crystal	symmetry	functional	remark	mean electron mass [electron masses]
InGa2Sb2P	Cmc2_1	AK13	-	0.07
In5Al2P4As3	R3m	rev-vdW-DF2	-	0.05
LaPbO2Br	I4mm	WC	-	0.42
SiTeS4	P2/m	r2SCAN+D3(BJ)	-	0.26
BaSrC4	P-1	optB88-vdW	-	0.54
InAl2SbAs2	Cm	GGA-PBEsol	-	0.06
Ag2SrI4	C2/m	MS1	-	0.32
Cd4S3O	Cm	GGA-PBEsol	doubtful: the gap is so narrow that the bands may be inverted	0.05
InGa3AlP5	R3m	GGA-PBEsol	-	0.12
Ca2FeO3	Immm	rev-vdW-DF2+U	not the ground state	0.92
CsAsN2	Fd-3m	LAK	-	0.18
NaCa2PO	P4/mmm	GGA-PBEsol	-	0.24
Al4PAs2Sb	R3m	mTASK	-	0.32
Ca3SbBr3	Pm-3m	GGA-PBEsol	-	0.37
YK2BiSeS3	Pm	r2SCAN+rVV10	-	0.41
YTlGeI6	P312	HSE	-	0.73